First-principles data

At the r2SCAN ΔSCF level, a Ta atom (bonded to 5 N at 2.17 to 2.27 Å and 1 Ta at 2.85 Å; 2.1 Å from the defect's centre; 4.5 Å into the electrode from the electrode's outer plane) at an N vacancy (4.4 Å into the electrode from the electrode's outer plane) in a stack of amorphous HfO<sub>2</sub> sandwiched between TaN(001) electrodes with 4.8 additional O atoms/nm² (remark: atoms' shifts narrowly missed their lab check; one small model of the interface; the stack has a lower, rebuilt form) shows a Ta 4f chemical shift relative to the same atom in the absence of the defect of -0.57 eV.